4H-silicon carbide, interstitial Ta by hybrid DFT (HSE06) => d$_{NN}$(Ta–C) at q = +4 1.94 Å, d$_{NN}$(Ta–C) at q = +3 1.92 Å, d$_{NN}$(Ta–C) at q = +2 2.03 Å, d$_{NN}$(Ta–C) at q = +1 2.11 Å, d$_{NN}$(Ta–C) at q = 0 2.20 Å, d$_{NN}$(Ta–C) at q = -1 2.21 Å